Task: estimate the transition-state theory on r2SCAN+rVV10 result for MoO2Cl2 adsorbed on a full inhibitor layer of acetic acid (bound by AcOH → C2H3O2* + ½ H2; 7.6 per nm²) on pristine Ru(0001) (1.57 nm² cell, gas at 10 Pa) (remark: not checked against measurements; the adsorbed precursor is ionized, so this holds only at about one per cell; with estimated vibrations).
Answer: log10 of the equilibrium fractional coverage by the intact molecule, ignoring reactions (400 °C) -8.0

Task: estimate the optB88-vdW result for BH3 on clean C54-TiSi2(001) (coverage 0.64 per nm², intact) (remark: may include a relaxation of the slab itself; the thin slab distorts; the surface is metastable, as it has a lower form; a bond of the surface opens).
Answer: shortest bond from adsorbate B to surface Si 2.01 Å